second intermediate in the aqueous cleavage of the Si-O bond of Si(OSiH3)2(OH)-OH (a cluster model of SiO2) by HO2⁻ (keeping its O-O bond), 3 further explicit waters, etchant at 1 mol/L, associative path; at this point: adduct
functional: ωB97M-V/SMD//B3LYP-D4
Si-O WBO (bond to leaving group): 0.34
intrinsic atomic orbital (IAO) charge on the Si center: 1.86 e
charge of the departing O atom in the intrinsic atomic orbital basis: -0.74 e

monoclinic HfO2 (space group P21/c, No. 14), Fe_{Hf} center, charge -2, 4 unpaired electrons, no free-carrier scattering, averaged over directions
functional: r²SCAN + T-matrix and Boltzmann transport
remark: this method missed its lab check on dopants that give free carriers; the defect's scattering is probably a little low; leaves out scattering by the defect's spin or reorientation; the host's anharmonic force constants fit less well than usual
threshold defect concentration (10% decrease in lattice thermal conductivity κ_lat, 300 K): 6.5e+19 per cm³
threshold defect concentration (50% decrease in lattice thermal conductivity κ_lat, 300 K): 9.4e+20 per cm³